Computed values

orthorhombic ScGe(001) slab (Pnma), t_film = 5.4 Å by HSE => work function 3.61 eV
orthorhombic TaPt (Cmcm) by PET-MAD-S 1.6 (machine-learned potential) => volume 16.5 Å³ per atom
monoclinic Y6CSe3S2(100) slab (C2/m), t_film = 9.5 Å by LDA => work function 2.83 eV
rhombohedral La2FePdO6 (R-3), Fe_La⁰, 30-atom host supercell by r²SCAN (remark: not the ground state) => density of states within about 0.4 eV of the Fermi level 0.128 states/eV per atom, spin polarisation near the Fermi level -90.86 %, net spin moment of the cell 17 μB, largest spin moment on one atom 3.935 μB